DFT results

Q: What does SG4 give for the (001) surface of Pd2Au8Ag (C2/m) (slab thickness = 12.3 Å)?
A: The density of states within about 0.2 eV of the Fermi level is 0.351 states/eV per atom.

Q: What does PBEsol give for As at the O position (site 1 of 2) in ramsdellite titania (Pnma) (1 of 16 replaced) (remark: doubtful: the moment doesn't fit the electron count, so bands are partly filled on this k-mesh)?
A: The net spin moment of the cell is 0.750 μB and the largest spin moment on one atom is 0.279 μB.

Q: What does r²SCAN give for Zn at the Ti position in antiperovskite Ti3AlC (1 of 24 replaced)?
A: The substitution energy is 1.74 eV.

Task: estimate the HSE06 result for the (001) surface of HfMoGe (Pnma) (12.4 Å film) (remark: doubtful: it includes the strain energy of another functional's geometry).
Answer: surface energy 2.40 J/m2

Task: estimate the OFR2 result for Be at the S position in orthorhombic indium(II) sulfide (1 of 16 replaced) (remark: doubtful).
Answer: computed widest gap near the Fermi level 0.816 eV and computed gap between filled and empty levels 0.816 eV
In experiments on undoped InS (β, orthorhombic, Pnnm), the band gap is 2.07 eV (indirect).

Task: estimate the PBEsol result for Sr4MgZnSb3As (Cm).
Answer: computed band gap 0.59 eV

Task: estimate the AM05 result for the (100) surface of YFeSi (P4/nmm) (slab thickness = 8.0 Å).
Answer: work function 3.20 eV

Q: What does r²SCAN give for Cd5S2Se3 (Cm)?
A: The computed widest gap near the Fermi level is 1.062 eV and the computed gap between filled and empty levels is 1.062 eV.

Task: estimate the HSE06 result for a neutral Se-site vacancy (2-fold site) in Al2Se3 (aluminium selenide) (I4_1md) (30-atom host supercell, Al-rich regime) (remark: doubtful: it includes the strain energy of another functional's geometry).
Answer: formation energy 1.79 eV

Q: What does r²SCAN+rVV10 give for a freestanding sheet of Mo5Se8Te2?
A: The electron affinity is 3.79 eV.

Task: estimate the r²SCAN result for Al substituting for Sn in PbSnS2 (R-3m) (1 in 7).
Answer: lattice constant a 4.167 Å, lattice constant c 20.20 Å, mean distance from the doped site to its 6 nearest neighbours 2.481 Å and change in volume per atom -1.195 %

Task: estimate the MVS result for Pb5S2Se3 (C2/m).
Answer: computed widest gap near the Fermi level 0.450 eV and computed gap between filled and empty levels 0.450 eV

Q: What does vdW-DF-cx give for the (11-20) surface of CaVB4 (P6/mmm) (slab thickness = 9.1 Å)?
A: The density of states within about 0.2 eV of the Fermi level is 0.355 states/eV per atom.

Task: estimate the mBJ result for O at the F position in KSnF3 (potassium trifluorostannate(II)) (R-3) (16.7% O doping).
Answer: net spin moment of the cell 1 μB and largest spin moment on one atom 0.522 μB

Q: What does HSE06 give for the (001) surface of Co2Al3 (I4/mmm) (slab thickness = 14.1 Å) (remark: doubtful: it includes the strain energy of another functional's geometry)?
A: The surface energy is 1.29 J/m2.

Q: What does SevenNet-l3i5 (machine-learned potential) give for the (001) surface of TaTi2O6 (P42/mnm) (4.5 Å film)?
A: The surface energy is 1.54 J/m2.

Task: estimate the PBEsol result for the (001) surface of Co4Ni (Immm) (slab thickness = 18.3 Å).
Answer: surface energy 2.96 J/m2

Task: estimate the rVV10 result for Nb at the Ta position (site 1 of 3) in TaSe2 (tantalum(IV) selenide) (P-6m2) (1 of 12 replaced).
Answer: density of states within about 0.4 eV of the Fermi level 0.699 states/eV per atom

Q: What does r²SCAN+SOC give for the (110) surface of Pd3Te (I-4) (slab thickness = 14.4 Å)?
A: The work function is 4.56 eV.

Task: estimate the r²SCAN+rVV10 result for a neutral La-site vacancy in La2ScFeO6 (P-1) (30 atoms per supercell, pure elements as reference) (remark: not the ground state; doubtful: it includes the strain energy of another functional's geometry).
Answer: formation energy 10.25 eV

Q: What does r²SCAN give for a neutral N-site vacancy in La2CoNiN (P4/mmm) (supercell size: 30 atoms)?
A: The mean outward shift of the defect site's first shell of neighbours is -0.164 Å and the largest shift of a host atom is 0.164 Å.

Task: estimate the r²SCAN result for N at the C position (next to 3 Mn and 3 Ti) in MnTi3C2As2 (P3m1) (1 of 8 replaced).
Answer: lattice constant a 3.199 Å, lattice constant c 11.53 Å, mean distance from the doped site to its 6 nearest neighbours 2.124 Å and change in volume per atom -0.007 %

Q: What does HSE06 give for pyrochlore calcium pyroniobate?
A: The computed widest gap near the Fermi level is 2.924 eV and the computed gap between filled and empty levels is 2.924 eV.
In the lab, Ca2Nb2O7 (phase not stated) shows a band gap of 4.3 eV (powder).

Q: What does r²SCAN give for a neutral Se-site vacancy in Cd2Zn2S3Se (P2) (supercell size: 32 atoms)?
A: The mean outward shift of the defect site's first shell of neighbours is -0.250 Å and the largest shift of a host atom is 0.771 Å.